First-principles data

According to r²SCAN+U shifted to the HSE06 gap, murdochite-type Ni6MnO8 in No. 225 has a refractive index n (λ → ∞) of 2.23, an ε_∞ of 4.97, a 589 nm refractive index of 2.32, a V_d of 19, a photon energy at which the direct absorption coefficient reaches 1 μm⁻¹ of 3.70 eV and a calculated absorption onset energy minus bandgap of 0.29 eV.